Computed values

bixbyite Y2O3, Si dopant on an Y site complexed with a F dopant on an O site, charge -2, on the Y site with 6 O at 2.25 to 2.33 Å, atom: Y with 1 F at 2.19 Å and 5 O at 2.19 to 2.41 Å, 2.2 Å from the defect; PBEsol ΔSCF on r2SCAN geometries (remark: such values missed their lab check, which had only other elements; less sure, as charge may have moved towards the hole); Y 3d core-level shift relative to the same site in the perfect crystal: -0.65 eV; ΔE_B(Y 3d) relative to the perfect-crystal Y site average: -0.57 eV